{"compound": "Mg2In2Sn2O9", "space_group": "P-3c1", "method": "DFT (r2SCAN)", "net spin moment [Bohr magnetons per atom]": 0.00}
{"compound": "Ga2NiSe4", "space_group": "#164", "method": "DFT (r2SCAN)", "net spin moment [Bohr magnetons per atom]": 0.00}
{"compound": "In4GeTe3S", "space_group": "#205", "method": "r2SCAN+rVV10", "net spin moment [Bohr magnetons per atom]": 0.00}
{"compound": "ordered MgHf0.5Ti0.5O3", "space_group": "#148", "method": "r2SCAN+U", "net spin moment [Bohr magnetons per atom]": 0.00}